Simulation summary

| compound | symmetry | system | theory | remark | result |
|---|---|---|---|---|---|
| thallium manganese chloride | Pnma, orthorhombic | (001) surface, 21.7 Å thick film | r2SCAN | - | magnetic moment 1.0 μB/atom |
| Ti2NbRu6Al3 | P-3m1, trigonal | - | HSE06 | doubtful: it includes the strain energy of another functional's geometry | formation energy -1.0 eV/atom |